Calculated properties

Mo₃TaS₈, freestanding sheet / GGA-PBEsol (remark: doubtful) / DOS within ~0.4 eV of E_F 0.308 states/eV per atom
Zn₂RuFe₃Ge₂ [#107] / GGA-PBEsol / DOS within ~0.4 eV of E_F 0.964 states/eV per atom / spin polarization near E_F -44.42 % / largest on-site spin moment 1.723 μB
AlGaMn₂ [#47], (110) surface plane, 8.7 Å film / PET-OMat-S (machine-learned potential) / surface energy σ 1.41 J m⁻²
BiSb3Te6 [P1], As substituting for Te (site 3 of 6), 1 in 18 / PBE+D3(BJ) / substitution energy E_sub 0.72 eV